Formula & Space group & Functional & Result \\
\hline
CaVP2O7 & P-1 & r2SCAN+U & EFG V_zz (Ca) 3.31 ×10²¹ V/m²; (V_xx − V_yy)/V_zz at the Ca site 0.45; absolute value of eQV_zz/h at the calcium nucleus 3.26 MHz; highest-frequency Ca NQR line 0.684 MHz; EFG V_zz (V) -0.96 ×10²¹ V/m²; (V_xx − V_yy)/V_zz at the V site 0.42 \\
Hf2Rh3Ir3 & Pmmm & r²SCAN & free-carrier plasma frequency 5.72 eV; rms electron group velocity at E_F 5.27 ×10⁵ m/s; ρλ 8.68 ×10⁻¹⁶ Ω m²; lowest plasma frequency ω_p 5.59 eV; highest plasma frequency ω_p in any direction 5.84 eV; ρ × λ (best axis) 8.44 ×10⁻¹⁶ Ω m² \\